Simulation summary

Compound & Space group & System & Functional & Remark & Result \\
\hline
Sr3BaF8 & Pm-3m & - & PBE & doubtful & reciprocal of the direction-averaged inverse hole effective mass 2.964 mₑ \\
orthorhombic tridymite (SiO2) & C2221 & +4.5% uniaxial strain along [010] & CHGNet 0.3.0 (machine-learned potential) & - & E(ε) − E(0) 3.761 meV per atom; axial stress under uniaxial loading (tensile positive) 1.748 GPa \\